{"compound": "HfCoGe", "space_group": "Pnma", "method": "r2SCAN meta-GGA", "mean atomic volume [A^3/atom]": 15.1}
{"compound": "Co11AuGa24", "space_group": "I4/mmm", "method": "r2SCAN meta-GGA", "B_0 [GPa]": 127}
{"compound": "ZnGaPS", "space_group": "Pmn21", "method": "r2SCAN meta-GGA", "ΔH_f [eV per atom]": -0.73}
{"compound": "Co2InGe(110) surface", "space_group": "Fm-3m", "method": "r2SCAN meta-GGA", "electron work function [eV]": 4.46}
{"compound": "Ca3WO6", "space_group": "P21/c", "method": "DD-RSH-CAM with spin-orbit coupling", "computed difference between the lowest direct and fundamental band gaps (E_dir − E_g) in DD-RSH-CAM [eV]": 0.19}
{"compound": "Fe21Al2B6", "space_group": "Fm-3m", "system": "interstitial S", "method": "r2SCAN meta-GGA", "binding energy of a single interstitial S atom [eV]": -1.17, "lattice volume expansion due to a single sulfur interstitial [Å^3]": 11.4, "total magnetic moment of the cell with one extra S atom relative to the pristine cell [Bohr magnetons]": 0.38}
{"compound": "Hf4CO", "space_group": "P21/c", "system": "He interstitial (He_i)", "method": "r2SCAN meta-GGA", "binding energy of a single interstitial He atom [eV]": -2.87, "lattice volume expansion due to a single helium interstitial [Å^3]": 4.2, "total magnetic moment of the cell with one extra He atom relative to the pristine cell [Bohr magnetons]": 0.00}
{"compound": "Cu2SnBr6", "space_group": "R-3", "method": "HSE06 hybrid DFT", "computed minimum direct band gap [eV]": 1.39}
{"compound": "Y3Rh7Ge4", "space_group": "C2/m", "method": "r2SCAN meta-GGA", "rigidity modulus [GPa]": 68, "Young's modulus [GPa]": 179}
{"compound": "LuBi3O6", "space_group": "R-3", "method": "r2SCANh", "mean atomic volume [A^3/atom]": 16.9}
{"compound": "CrCd12As23", "space_group": "P1", "method": "r2SCAN+rVV10", "largest atomic magnetic moment [Bohr magnetons]": 3.59, "spontaneous magnetization [T]": 0.00, "absolute DOS spin polarization at E_F [%]": 0.00, "ferromagnetic stabilization energy relative to the lowest competing magnetic order [meV per magnetic atom]": -5}
{"compound": "Ca2Rh3", "space_group": "Cmce", "method": "r2SCAN meta-GGA", "remark": "the magnetic order is undecided", "magnetization M [μB/atom]": 0.05}
{"compound": "MgAl2GeN4", "space_group": "I-42m", "method": "r2SCAN meta-GGA", "surface energy γ of the (001) face with its energetically favored termination [J/m2]": 2.30}
{"compound": "Pt3In4", "space_group": "R-3m", "system": "neutral In vacancy", "method": "r2SCAN meta-GGA", "change in total supercell magnetisation on introducing a vacancy [Bohr magnetons]": 0.00}
{"compound": "Sc2FeC2", "space_group": "C2/m", "system": "He interstitial (He_i)", "method": "r2SCAN meta-GGA", "total magnetic moment of the cell with one extra He atom relative to the pristine cell [Bohr magnetons]": 0.34}
{"compound": "Pm3Au5", "space_group": "P-62m", "method": "r2SCAN meta-GGA", "ρ [g/cc]": 12.60, "energy above the lowest-energy combination of other phases [meV/atom]": 30, "total density of states (TDOS) at E_F [per eV per atom]": 0.59}
{"compound": "Ti6Nb17WO36", "space_group": "P1", "method": "r2SCAN+U", "mean atomic volume [A^3/atom]": 13.1}
{"compound": "Hf3Zn3N", "space_group": "Fd-3m", "method": "r2SCAN meta-GGA", "magnetization M [μB/atom]": 0.00}
{"compound": "TbO(NO3)", "space_group": "P-421m", "method": "r2SCAN+rVV10", "remark": "4f moments left out", "magnetization M [μB/atom]": 0.00}
{"compound": "cuspidine-type Gd4Ga2O9(011) surface", "method": "r2SCAN meta-GGA", "E_vac − E_VBM [eV]": 5.41}
{"compound": "Sr2PdAl3", "space_group": "Cm", "method": "r2SCAN meta-GGA", "ρ [g/cc]": 3.99, "energy above the lowest-energy combination of other phases [meV/atom]": 48, "cohesive energy E_c [eV per atom]": 3.56, "total density of states (TDOS) at E_F [per eV per atom]": 0.29}
{"compound": "Pt2MnAl", "space_group": "I4/mmm", "system": "(114) surface", "method": "r2SCAN meta-GGA", "electron work function [eV]": 4.43}
{"compound": "Mn6Co5Ga", "space_group": "P3m1", "system": "(11-20) surface", "method": "r2SCAN meta-GGA", "electron work function [eV]": 4.52}
{"compound": "Ga4SnSb2Se", "space_group": "I-42m", "system": "substitutional Cr impurity at the Ga site (CrGa)", "method": "the study of a defect (r2SCAN+rVV10, against HSE06's band edges)", "defect formation energy for a midgap Fermi level, minimized over the allowed atomic chemical potentials [eV]": 1.69}
{"compound": "PaTc2Al", "space_group": "Fm-3m", "method": "r2SCAN meta-GGA", "ΔH_f [eV per atom]": -0.38}
{"compound": "SrCu2As2(001) surface", "space_group": "I4/mmm", "method": "r2SCAN meta-GGA", "electron work function [eV]": 2.19}
{"compound": "CaTeO3", "space_group": "P21", "method": "HSE06 hybrid DFT", "computed E_gap [eV]": 4.72}
{"compound": "ordered Hg0.75Zn0.25Se", "space_group": "I-42m", "system": "Zn self-interstitial (Zn_i)", "method": "r2SCAN+rVV10", "remark": "with the framework broken", "binding energy of a single interstitial Zn atom [eV]": -0.92}
{"compound": "Zr5NiSb3", "space_group": "P63/mcm", "system": "(0001) surface, no spin", "method": "DFT (PBEsol)", "surface energy per unit area [J/m2]": 1.58}
{"compound": "MnRu6Al5", "space_group": "Cmmm", "method": "r2SCAN meta-GGA", "B_0 [GPa]": 221}
{"compound": "defect chalcopyrite CdGa2Te4", "method": "r2SCANh", "magnetization M [μB/atom]": 0.00}
{"compound": "ZnAl2S4", "space_group": "Fd-3m", "system": "(100) surface", "method": "r2SCAN meta-GGA", "surface energy per unit area [J/m2]": 0.65}